First-principles data

Q: What does r2SCAN on HSE06 geometries give for the complex formed by Ca replacing Ga and Mn replacing Ga in GaN (gallium nitride) (charge 0, spin 3/2, about Cs symmetry, nucleus: Ga with 4 N at 1.93 to 1.95 Å, 3.23 Å from the atom with the most spin, mean of 2 alike) (remark: the sign means little, as η is near 1)?
A: The ⁶⁹Ga quadrupole coupling constant is 4.25 MHz.

Q: What does hybrid DFT (HSE06) give for the complex formed by Li replacing Ga and Ti replacing Ga in β-Ga2O3 (charge +1, spin 1, on the Ga site with 4 O at a mean 1.84 Å and the Ga site with 6 O at a mean 2.00 Å, about C1 symmetry, nucleus: Ga with 4 O at 1.82 to 1.89 Å, 1.89 Å from the atom with the most spin) (remark: the sign means little, as η is near 1)?
A: The ⁶⁹Ga quadrupole coupling constant is 24.0 MHz and the nuclear quadrupole coupling asymmetry η is 0.98.